SrAg$_{2}$ZnSn [No. 44] by r²SCAN => bulk elastic modulus 59 GPa
NdCoGe [P4/nmm] by r²SCAN => volume-normalised absorption cross-section of a small spherical particle in water over 400–700 nm 15 μm²/μm³, volume-normalised absorption cross-section of a small spherical particle in water over 700–1350 nm 6.2 μm²/μm³
C$_{20}$H$_{16}$N$_{2}$O$_{8}$ [No. 2] by HSE => calculated lowest direct bandgap 2.79 eV, calculated E$_{g}$^SOC 2.67 eV
LaMg8Cu4 [I4/mmm] by r²SCAN => hyperbolic bandwidth 0.00 eV, average interband ε₂ between 800 and 2500 nm 52
Nb$_{2}$FeB$_{2}$ [No. 71] by r²SCAN => net magnetic moment μ 0.42 Bohr magnetons per atom
NaGdGe$_{2}$O$_{6}$ [No. 15] by HSE => calculated E$_{g}$ 5.35 eV
MgFeRhO4 [P4122] by r2SCAN+U => modulus of rigidity 71.2 GPa, elastic modulus (E) 190 GPa, Poisson's ratio (μ) 0.34, mass per unit volume 5.49 g/cm3, hydrostatic bulk modulus 193 GPa, A^U 0.02
Nb$_{8}$Ge [No. 69] by r²SCAN => bulk elastic modulus 176 GPa